Simulation summary

MoTe2, freestanding sheet, -2.4% biaxial strain in its plane; GGA-PBE (remark: without LO-TO splitting); highest Γ-point phonon frequency 288 cm-1
ordered Ga0.2Al0.8P in I-4; GGA-PBE (remark: doubtful); electron effective mass m* 0.34 m_0
CrTaN2 in P4/mmm, +3% biaxial strain in the (001) plane; GGA-PBEsol; net magnetization 0.63 μB/atom
PbMgSSe in R3m; PET-OMat-S (machine-learned potential); cell volume per atom 23.8 A^3/atom
HfGeSi2O8 in P3m1; PBE0; calculated direct band gap 6.595 eV
Al3PAsSb in P3m1; GGA-PBE; cell length a 4.113 Å; lattice constant c 10.12 Å; calculated density 3.458 g/cm3; ⟨dNN⟩ 2.469 Å
GeSi2 in I-4m2, +1% biaxial strain in the (001) plane; DFT-LDA; lowest Γ-point phonon frequency excluding acoustic modes (imaginary reported as negative) 95.38 cm-1
ScLa3O6 in R-3; SevenNet-0 (machine-learned potential); cell volume per atom 16.7 A^3/atom
Al2GaN3 in Cm, Cm order with 50% unlike pairs; GGA-PBE (remark: doubtful: it includes the strain energy of another functional's geometry); energy relative to the Cm ordering with 44% unlike pairs -1.748 meV per atom
Ru7Pt in Im-3m, on the lattice of Ru7Co; LDA (VWN); density of electronic states g(E) within roughly 0.2 eV on either side of the Fermi level 1.962 states/eV per atom
Zn2Mg5O7 in C2/m, +3% biaxial strain in the (100) plane; GGA-PBEsol; hole conductivity effective mass (directional harmonic mean) 1.422 m_0
double perovskite NbLuBa2O6; PBE0; calculated direct band gap 5.174 eV
InAgAuPd in R-3m; GGA-PBE; formation energy -0.22 eV/atom
AlLiI4 in P2_1/m; PET-OMat-S+D3(BJ) (machine-learned potential); cell volume per atom 36.7 A^3/atom
ordered ZnSe0.5Te0.5 in P3m1; GGA-PBEsol; bulk modulus B 57 GPa
ordered W0.75Mo0.25Se2 in P-6m2, -0.5% biaxial strain in the (0001) plane; PBE+D3(BJ); cell length a 3.264 Å; lattice constant c 25.60 Å; calculated density 8.996 g/cm3; ⟨dNN⟩ 2.531 Å; minimum first-shell coordination distance d_min of Se 2.525 Å; maximum distance from Se to its first-shell neighbors 2.533 Å